Simulation summary

At the rev-vdW-DF2 level, the surface reaction CCHCHCCCHO* + O* ⟶ CCHCHCCCO* + OH* on the Ir(211) slab shows a transition-state C–H bond length for the bond being broken of 1.42 angstrom, a forming H-O bond distance at the TS of 1.20 angstrom, a transition-state imaginary-mode wavenumber with immobile slab atoms, sign dropped of 1389 cm-1, a total net Bader charge of the adsorbed species in the TS geometry of -1.43 e and a change in forward activation energy on including zero-point energy of -0.15 eV. According to rev-vdW-DF2, the reaction CHCHCHCHC* → CCHCHCHC* + H* on Rh(111) has a transition-state C–H bond length for the bond being broken of 1.50 angstrom, a transition-state imaginary-mode wavenumber with immobile slab atoms, sign dropped of 704 cm-1, a total net Bader charge of the adsorbed species in the TS geometry of -0.53 e and a change in forward activation energy on including zero-point energy of -0.13 eV. According to rev-vdW-DF2, the reaction Ru(CH2CHCHCH2)* → Ru(CH2CHCHCH)* + H* on Ru(10-15) has a transition-state C–H bond length for the bond being broken of 1.58 angstrom, a transition-state imaginary-mode wavenumber with immobile slab atoms, sign dropped of 836 cm-1, a total net Bader charge of the adsorbed species in the TS geometry of -0.40 e and a change in forward activation energy on including zero-point energy of -0.14 eV. At the rev-vdW-DF2 level, the surface reaction CH₃C(O)CC(CH₃)O* + O* ⟶ CH₃C(O)CC(CH₂)O* + OH* on the Mo(110) slab shows a transition-state C–H bond length for the bond being broken of 1.64 angstrom, a forming H-O bond distance at the TS of 1.09 angstrom, a transition-state imaginary-mode wavenumber with immobile slab atoms, sign dropped of 482 cm-1, a total net Bader charge of the adsorbed species in the TS geometry of -2.73 e and a change in forward activation energy on including zero-point energy of -0.11 eV. At the rev-vdW-DF2 level, the surface reaction cyclo[C(CH₂CH₃)CH₂CH₂CH₂CH](ads) → cyclo[C(CH₂CH₃)CH₂CH₂CHCH](ads) + H(ads) on NiAl(110) with mixed Al/Ni termination shows a transition-state C–H bond length for the bond being broken of 1.70 angstrom, a transition-state imaginary-mode wavenumber with immobile slab atoms, sign dropped of 919 cm-1, a total net Bader charge of the adsorbed species in the TS geometry of -0.22 e and a change in forward activation energy on including zero-point energy of -0.17 eV. At the rev-vdW-DF2 level, the elementary step CH₂COH* + * → CHCOH* + H* on Ni(111) (remark: the saddle is mainly another motion than the bond's breaking) shows a transition-state C–H bond length for the bond being broken of 1.21 angstrom, a transition-state imaginary-mode wavenumber with immobile slab atoms, sign dropped of 54 cm-1, a total net Bader charge of the adsorbed species in the TS geometry of -0.41 e and a change in forward activation energy on including zero-point energy of -0.06 eV. According to rev-vdW-DF2, the bond-breaking step that turns adsorbed CH₂CHCH into adsorbed CHCHCH plus hydrogen adatom on Co/Si-terminated CoSi₂(110) has a transition-state C–H bond length for the bond being broken of 1.77 angstrom, a transition-state imaginary-mode wavenumber with immobile slab atoms, sign dropped of 675 cm-1, a total net Bader charge of the adsorbed species in the TS geometry of -1.48 e and a change in forward activation energy on including zero-point energy of -0.16 eV. At the rev-vdW-DF2 level, the bond-breaking step that turns adsorbed CHNH₂ into adsorbed CNH₂ plus hydrogen adatom on Co/Si-terminated CoSi(100) shows a transition-state C–H bond length for the bond being broken of 1.52 angstrom, a transition-state imaginary-mode wavenumber with immobile slab atoms, sign dropped of 648 cm-1, a total net Bader charge of the adsorbed species in the TS geometry of -0.62 e and a change in forward activation energy on including zero-point energy of -0.16 eV. According to rev-vdW-DF2, the reaction CH3CH2CH2C* → CH3CH2CHC* + H* on Ni/Si-terminated NiSi(111) has a transition-state C–H bond length for the bond being broken of 1.57 angstrom, a transition-state imaginary-mode wavenumber with immobile slab atoms, sign dropped of 790 cm-1, a total net Bader charge of the adsorbed species in the TS geometry of -1.76 e and a change in forward activation energy on including zero-point energy of -0.14 eV. According to rev-vdW-DF2, the elementary step CH₂CHCHCH₂* + * → CH₂CHCHCH* + H* on tetragonal MoSi₂(112) with Si termination has a transition-state C–H bond length for the bond being broken of 1.50 angstrom, a transition-state imaginary-mode wavenumber with immobile slab atoms, sign dropped of 901 cm-1, a total net Bader charge of the adsorbed species in the TS geometry of -1.64 e and a change in forward activation energy on including zero-point energy of -0.22 eV. According to rev-vdW-DF2, the reaction CH2CCHC* → CHCCHC* + H* on Co(0001) has a transition-state C–H bond length for the bond being broken of 1.39 angstrom, a transition-state imaginary-mode wavenumber with immobile slab atoms, sign dropped of 666 cm-1, a total net Bader charge of the adsorbed species in the TS geometry of -1.14 e and a change in forward activation energy on including zero-point energy of -0.16 eV.